First-principles data

With r2SCAN, we obtain for a Zn atom (bonded to 4 O at 1.92 to 1.99 Å) (the higher in coupling of 2 such) in amorphous oxide of In and Zn in the atomic ratio 1:3 (non-defective cell, melt-quench realization 6) (remark: such values missed their lab check; a learned potential made the glass) a ⁶⁷Zn C_Q of 19.4 MHz and an asymmetry parameter η of the electric field gradient tensor of 0.10. With LAK on r2SCAN geometries, we obtain for a Zn atom (bonded to 3 O and 1 H; to 4 O without the defect; 1.75 Å from the defect) at an O vacancy holding one H (charge +1; as H on metal; the missing O was bonded to 1 Ga and 3 Zn; nearest metals Zn at 1.6 Å, Ga at 2.3 Å, Zn at 2.5 Å, Ga at 3.0 Å and Zn at 3.2 Å) in amorphous oxide with a metal composition of In:Ga:Zn = 1:3:6 (remark: such values missed their lab check; a learned potential made the glass) a ⁶⁷Zn C_Q of -15.0 MHz. Calculations on a Zn atom (bonded to 4 O at 1.89 to 2.11 Å) in amorphous Ga-Zn oxide (Ga:Zn = 1:2) (defect-free, quenched sample 5) with HSE06 on r2SCAN geometries (remark: such values missed their lab check; a learned potential made the glass) yield a ⁶⁷Zn C_Q of -25.4 MHz. Calculations on a Zn atom (bonded to 4 O; 3.88 Å from the defect) at interstitial H (charge -1; as H on metal; nearest metals Zn at 1.7 Å, Zn at 1.7 Å, Zn at 2.8 Å, Zn at 3.1 Å and Ga at 3.2 Å) in amorphous oxide of Ga and Zn in the atomic ratio 1:1 with r2SCAN (remark: such values missed their lab check; a learned potential made the glass; usually not the lowest form at this charge) yield a ⁶⁷Zn C_Q of 20.9 MHz and an asymmetry parameter η of the electric field gradient tensor of 0.32. With LAK on r2SCAN geometries, we obtain for a Zn atom (bonded to 4 O; 3.54 Å from the defect) at an O vacancy (charge +2; the missing O was bonded to 2 Ga and 1 Zn; nearest metals Ga at 2.3 Å, Zn at 2.3 Å, Ga at 2.4 Å, Ga at 3.1 Å and Ga at 3.4 Å) in amorphous Ga-Zn oxide (Ga:Zn = 2:1) (remark: such values missed their lab check; a learned potential made the glass) a ⁶⁷Zn C_Q of -22.3 MHz. With HSE06 on r2SCAN geometries, we obtain for a Zn atom (bonded to 5 O at 2.01 to 2.27 Å) in amorphous oxide of In and Zn in the atomic ratio 5:1 (non-defective cell, melt-quench realization 3) (remark: such values missed their lab check; a learned potential made the glass) a ⁶⁷Zn C_Q of 12.7 MHz. With HSE06 on r2SCAN geometries, we obtain for a Zn atom (bonded to 4 O; 3.71 Å from the defect) at an O vacancy with one H 3.4 Å away (charge -1; as H on metal; the missing O was bonded to 1 Ga and 2 Zn; the metals nearest to the vacant site are Zn at 1.6 Å, Zn at 1.7 Å, Zn at 2.1 Å, Zn at 2.2 Å and Zn at 3.3 Å) in amorphous oxide with a metal composition of In:Ga:Zn = 1:1:4 (remark: such values missed their lab check; a learned potential made the glass; it may ionize in a larger cell; metals trap two of the electrons, and in HSE06 such forms are almost never as stable as charge +1; includes a lasting rearrangement of the glass) a ⁶⁷Zn C_Q of -23.5 MHz. Calculations on a Zn atom (bonded to 4 O; 3.82 Å from the defect) at two interstitial H from a split H2 (charge 0; as one H on metal and a hydroxyl; the metals nearest to either H are Zn at 1.7 Å, In at 2.1 Å, Zn at 2.5 Å, Zn at 2.5 Å and In at 2.7 Å) in amorphous InGaZnO4 (cooled at 270 K/ps) with LAK on r2SCAN geometries (remark: such values missed their lab check; a learned potential made the glass) yield a ⁶⁷Zn C_Q of 23.4 MHz. Calculations on a Zn atom (bonded to 4 O; 3.78 Å from the defect) at an O vacancy with one H 3.1 Å away (charge -1; as H on metal; the missing O was bonded to 1 In, 1 Ga and 2 Zn; the metals nearest to the vacant site are In at 1.7 Å, In at 2.1 Å, Zn at 2.2 Å, Ga at 2.7 Å and Zn at 3.2 Å) in amorphous oxide with a metal composition of In:Ga:Zn = 1:1:2 with HSE06 on r2SCAN geometries (remark: such values missed their lab check; a learned potential made the glass; metals trap two of the electrons, and in HSE06 such forms are almost never as stable as charge +1; includes a lasting rearrangement of the glass) yield a ⁶⁷Zn C_Q of -25.5 MHz. Calculations on a Zn atom (bonded to 4 O; 3.87 Å from the defect) at an O vacancy (charge +2; the missing O was bonded to 1 Ga and 3 Zn; nearest metals Ga at 2.0 Å, Zn at 2.1 Å, Zn at 2.6 Å, Zn at 2.7 Å and Ga at 3.2 Å) in amorphous Ga-Zn oxide (Ga:Zn = 1:5) with HSE06 on r2SCAN geometries (remark: such values missed their lab check; a learned potential made the glass) yield a ⁶⁷Zn C_Q of 27.0 MHz. Calculations on a Zn atom (with a share of the trapped electrons; neighbours O at 1.97, 2.00 and 2.05 Å; nearest metal In at 2.55 Å; 1.98 Å from the defect) at an O vacancy with one H 4.0 Å away (charge -1; as H on metal; the missing O was bonded to 4 Zn; the metals nearest to the vacant site are In at 1.9 Å, Zn at 2.0 Å, Zn at 2.0 Å, Zn at 2.0 Å and In at 3.2 Å) in amorphous oxide of In and Zn in the atomic ratio 1:5 with HSE06 on r2SCAN geometries (remark: such values missed their lab check; a learned potential made the glass; it may ionize in a larger cell; metals trap two of the electrons, and in HSE06 such forms are almost never as stable as charge +1) yield a ⁶⁷Zn C_Q of 20.4 MHz and an asymmetry parameter η of the electric field gradient tensor of 0.38. With HSE06 on r2SCAN geometries, we obtain for a Zn atom (bonded to 5 O at 1.98 to 2.10 Å) in amorphous In-Ga-Zn oxide (In:Ga:Zn = 5:1:3) (defect-free, quenched sample 6) (remark: such values missed their lab check; a learned potential made the glass; the sign means little, as η is near 1) a ⁶⁷Zn C_Q of -12.3 MHz. With LAK on r2SCAN geometries, we obtain for a Zn atom (bonded to 4 O; 3.57 Å from the defect) at an O vacancy (charge 0; the missing O was bonded to 3 In; nearest metals In at 1.6 Å, In at 2.0 Å, In at 2.1 Å, Zn at 3.6 Å and Zn at 3.6 Å) in amorphous oxide of In and Zn in the atomic ratio 2:1 (remark: such values missed their lab check; a learned potential made the glass; the sign means little, as η is near 1) a ⁶⁷Zn C_Q of 20.4 MHz. With HSE06 on r2SCAN geometries, we obtain for a Zn atom (bonded to 4 O at 1.88 to 2.03 Å) in amorphous oxide with a metal composition of In:Ga:Zn = 2:1:3 (non-defective cell, melt-quench realization 5) (remark: such values missed their lab check; a learned potential made the glass) a ⁶⁷Zn C_Q of 32.1 MHz. With HSE06 on r2SCAN geometries, we obtain for a Zn atom (bonded to 6 O; to 5 O without the defect; 3.15 Å from the defect) at an O vacancy with one H 3.6 Å away (charge -1; as H on metal; the missing O was bonded to 2 In and 1 Zn; the metals nearest to the vacant site are In at 1.6 Å, In at 2.1 Å, In at 2.2 Å, Zn at 2.6 Å and Zn at 3.1 Å) in amorphous oxide with a metal composition of In:Ga:Zn = 3:1:1 (remark: such values missed their lab check; a learned potential made the glass; it may ionize in a larger cell; metals trap two of the electrons, and in HSE06 such forms are almost never as stable as charge +1) a ⁶⁷Zn C_Q of -12.3 MHz. Calculations on a Zn atom (bonded to 3 O and 1 H; to 5 O without the defect; 1.67 Å from the defect) at an O vacancy holding one H (charge -1; as H on metal; the missing O was bonded to 1 In, 2 Ga and 1 Zn; nearest metals Ga at 1.7 Å, Zn at 2.1 Å, In at 2.3 Å, Ga at 2.6 Å and Ga at 3.4 Å) in amorphous oxide with a metal composition of In:Ga:Zn = 1:4:1 with LAK on r2SCAN geometries (remark: such values missed their lab check; a learned potential made the glass; metals trap two of the electrons, and in HSE06 such forms are almost never as stable as charge +1; includes a lasting rearrangement of the glass) yield a ⁶⁷Zn C_Q of 26.2 MHz.